Simulation summary

Calculations on tetragonal AlCuGeSe4 (I-4) (+2% biaxial strain in the (100) plane, other dimensions held) with DFT-PBEsol yield a hole effective mass m_h* harmonically averaged over directions of 0.282 m₀, a strain energy of 5.157 meV per atom and a mean in-plane normal stress in the tension-positive convention of 1.802 GPa.

Calculations on SnPb2CGe2 (P3m1) with r2SCAN+rVV10 yield a density of states within about 0.2 eV of the Fermi energy of 0.390 states/eV per atom.

With DFT-PBE, we obtain for cubic ordered In0.75Ga0.25P (P-43m) a V/N of 24.9 A^3/atom.

Calculations on L12 FePd3 with MEAM (force field) yield a V/N of 14.2 A^3/atom.

With rev-vdW-DF2, we obtain for orthorhombic AlB7P8 (Fmm2) an electron effective mass m* of 0.30 m₀.

With DFT-HSE06, we obtain for Sn2GeSiO8 (Pm) a computed bandgap of 3.34 eV.

With DFT-PBE, we obtain for rhombohedral KSbO2 (R-3m) a V/N of 17.1 A^3/atom.

With PBE+D3(BJ), we obtain for HfSnTe4 (P-3m1) a crystal density of 7.409 g/cc, an average nearest-neighbor distance of 2.913 Å, an a of 3.998 Å, a length of lattice vector c of 13.08 Å and a mean distance d_avg of the 3 nearest atoms from the Te site of 2.913 Å.